Simulation summary

compound; space group; case; method; result
TiTa2NbCo8; Pmm2, orthorhombic; -; r2SCAN; "lattice parameter a 4.763 Å; unit-cell edge length b 4.769 Å; lattice parameter c 6.736 Å"
Cr4VTe8; P-3m1, trigonal; tellurium-site antimony (Sb(Te)) (4-fold site), 1 out of 16; PBEsol; "lattice parameter a 7.722 Å; lattice parameter c 5.897 Å; doped-site bond distance d_avg, averaged over the 4 nearest neighbours 2.727 Å; atomic volume change ΔΩ/Ω_0 -0.692 %"